DFT results

gas-phase proton-transfer reaction W(NH$_2$)Cl$_5$ + NH$_3$ → W(NH$_2$)$_2$Cl$_4$ + HCl
functional: PBE0-D3(BJ)//ωB97X-D3(BJ)
remark: the same calculation in ωB97M-V missed its lab check on transition metals' reaction enthalpies
molar reaction enthalpy Δ$_r$H at T = 298 K: -1.5 kJ/mol